We ran r²SCAN on tetragonal LaAg2O4 (I41/a) and found that its density is 7.216 g/cm³, its mean distance to the nearest neighbour is 2.128 Å, its lattice constant a is 6.086 Å, its lattice constant c is 10.40 Å and its mean distance from the Ag site to its 4 nearest neighbours is 2.070 Å.
When monoclinic Ga3Al5N8 (Pm) (Pm order with 58% unlike pairs) is calculated with r²SCAN, the density is 4.394 g/cm³, the mean distance to the nearest neighbour is 1.897 Å, the lattice constant a is 5.067 Å, the lattice constant b is 6.270 Å, the lattice constant c is 5.426 Å and the β of the conventional cell is 90.03 °.
When HfPd5Al4 (P4/mmm) is calculated with r²SCAN, the density is 9.116 g/cm³, the mean distance to the nearest neighbour is 2.655 Å, the lattice constant a is 3.053 Å and the mean distance from the Hf site to its 14 nearest neighbours is 3.027 Å.
When tetragonal SiGa (I-4m2) is calculated with r²SCAN, the density is 4.825 g/cm³, the mean distance to the nearest neighbour is 2.584 Å, the lattice constant a is 4.988 Å, the lattice constant c is 2.705 Å and the mean distance from the Ga site to its 6 nearest neighbours is 2.625 Å.
We ran r²SCAN on tetragonal WCoNi6 (P4/mmm) and found that its density is 11.05 g/cm³, its mean distance to the nearest neighbour is 2.501 Å, its lattice constant a is 3.567 Å, its lattice constant c is 7.026 Å and its mean distance from the Co site to its 12 nearest neighbours is 2.506 Å.
When orthorhombic TiNbSb (Pnma) is calculated with r²SCAN, the density is 7.550 g/cm³, the mean distance to the nearest neighbour is 2.798 Å, the lattice constant a is 7.076 Å, the lattice constant b is 3.647 Å, the lattice constant c is 8.950 Å and the shortest distance from Nb to another atom is 2.777 Å.
We ran GGA-PBEsol on Pt4NiAl2Ge3 (Amm2) and found that its density is 12.68 g/cm³, its mean distance to the nearest neighbour is 2.568 Å, its lattice constant a is 3.114 Å, its lattice constant b is 4.363 Å, its lattice constant c is 21.41 Å and its mean distance from the Ge site to its 12 nearest neighbours is 2.796 Å.
When monoclinic Ge2Cd2S3Te (Cm) is calculated with GGA-PBEsol, the density is 5.703 g/cm³, the mean distance to the nearest neighbour is 2.557 Å, the lattice constant a is 13.01 Å, the lattice constant b is 3.927 Å, the lattice constant c is 6.829 Å and the β of the conventional cell is 97.48 °.
When SnSe (orthorhombic, Pnma) is measured, the density is 6.179 g/cm³ (300 K). We ran GGA-PBEsol on SnSe (F-43m) and found that its density is 4.446 g/cm³, its mean distance to the nearest neighbour is 2.884 Å, its lattice constant a is 6.659 Å and its shortest distance from Sn to another atom is 2.884 Å.
We ran r²SCAN on tetragonal Zr2TiGe2 (P4/mbm) and found that its density is 6.757 g/cm³, its mean distance to the nearest neighbour is 2.673 Å, its lattice constant a is 6.973 Å, its lattice constant c is 3.796 Å and its mean distance from the Ge site to its 9 nearest neighbours is 2.767 Å.
When trigonal Ti3TaMg2C2 (P3m1) is calculated with r²SCAN, the density is 5.331 g/cm³, the mean distance to the nearest neighbour is 2.365 Å, the lattice constant a is 3.099 Å, the lattice constant c is 14.87 Å and the mean distance from the Mg site to its 12 nearest neighbours is 3.116 Å.
When cubic TaMnCoAl (F-43m) (+2.4% biaxial strain in the (110) plane) is calculated with HSE06, the density is 10.15 g/cm³, the mean distance to the nearest neighbour is 2.543 Å, the shortest distance from Al to its first shell of neighbours is 2.540 Å, the longest distance from Al to its first shell of neighbours is 2.614 Å and the strain normal to the (110) plane is -1.295 %.
We ran GGA-PBEsol on tetragonal LiCd2GaTe4 (I-4) and found that its density is 5.345 g/cm³, its mean distance to the nearest neighbour is 2.685 Å, its lattice constant a is 6.307 Å, its lattice constant c is 12.69 Å and its mean distance from the Te site to its 4 nearest neighbours is 2.738 Å.
When tetragonal InAlAsSb (P4/mmm) is calculated with r²SCAN, the density is 5.987 g/cm³, the mean distance to the nearest neighbour is 2.856 Å, the lattice constant a is 4.039 Å, the lattice constant c is 5.754 Å and the mean distance from the Al site to its 6 nearest neighbours is 2.863 Å.
We ran GGA-PBEsol on tetragonal Ir7Co (I4/mmm) and found that its density is 21.27 g/cm³, its mean distance to the nearest neighbour is 2.686 Å, its lattice constant a is 5.371 Å, its lattice constant c is 7.600 Å and its mean distance from the Ir site to its 12 nearest neighbours is 2.686 Å.
We ran GGA-PBEsol on orthorhombic Hf4Ni (Ibam) and found that its density is 13.28 g/cm³, its mean distance to the nearest neighbour is 2.687 Å, its lattice constant a is 5.833 Å, its lattice constant b is 13.08 Å, its lattice constant c is 5.067 Å and its mean distance from the Ni site to its 10 nearest neighbours is 2.687 Å.
We ran r²SCAN on triclinic PdPtNi2Si4 (P1) (P1 order with 67% unlike pairs) and found that its density is 8.198 g/cm³, its mean distance to the nearest neighbour is 2.328 Å, its lattice constant a is 6.346 Å, its lattice constant b is 6.795 Å and its lattice constant c is 8.667 Å.
When rhombohedral NiCr2TiSe6 (R3) is calculated with r²SCAN, the density is 5.734 g/cm³, the mean distance to the nearest neighbour is 2.501 Å, the lattice constant a is 6.324 Å, the lattice constant c is 17.16 Å and the mean distance from the Ni site to its 6 nearest neighbours is 2.507 Å.
We ran r²SCAN on monoclinic AgPtIn3 (P2/m) and found that its density is 10.15 g/cm³, its mean distance to the nearest neighbour is 2.759 Å, its lattice constant a is 5.593 Å, its lattice constant b is 4.669 Å, its lattice constant c is 8.109 Å and its β of the conventional cell is 90.75 °.
When L12 Ni3Sn (+1.2% uniaxial strain along [001]) is calculated with r²SCAN, the density is 9.695 g/cm³, the mean distance to the nearest neighbour is 2.600 Å, the shortest distance from Sn to its first shell of neighbours is 2.600 Å, the longest distance from Sn to its first shell of neighbours is 2.621 Å and the mean transverse strain is -0.409 %.
When tetragonal CoPt2Cu (P4/mmm) is calculated with GGA-PBEsol, the density is 16.25 g/cm³, the mean distance to the nearest neighbour is 2.609 Å, the lattice constant a is 2.699 Å, the lattice constant c is 7.190 Å and the mean distance from the Cu site to its 12 nearest neighbours is 2.666 Å.
When hexagonal YSiGe (P-6m2) (P-6m2 order with 100% unlike pairs) is calculated with r²SCAN, the density is 5.148 g/cm³, the mean distance to the nearest neighbour is 2.676 Å, the lattice constant a is 4.236 Å and the lattice constant c is 23.62 Å.
We ran GGA-PBEsol on rhombohedral Pt5Au3 (R-3m) and found that its density is 20.73 g/cm³, its mean distance to the nearest neighbour is 2.803 Å, its lattice constant a is 5.605 Å, its lattice constant c is 13.83 Å and its mean distance from the Au site to its 12 nearest neighbours is 2.809 Å.
When orthorhombic LaPd4Al (Cmmm) is calculated with r²SCAN, the density is 8.996 g/cm³, the mean distance to the nearest neighbour is 2.667 Å, the lattice constant a is 5.645 Å, the lattice constant b is 8.726 Å, the lattice constant c is 4.434 Å and the mean distance from the Al site to its 8 nearest neighbours is 2.607 Å.